When the attack of Cl⁻(aq) that cleaves the Al–O linkage in Al(OH)2(H2O)–OSi(OH)3 (a molecular model of aluminum silicate) (3 additional explicit water molecules, 1 M etchant, pathway in which the metal first binds the incoming group) is calculated with PBE0-D3(BJ)/SMD//B3LYP-D4 (remark: this method missed its lab check; includes the metal's uptake of water; the metal may hold too few waters; forms with a further bridge, which can be much lower, were left out), the G(TS1) − G(separated reactants) for Al–Cl bond formation with H transfer at 25 °C is 20.4 kJ/mol.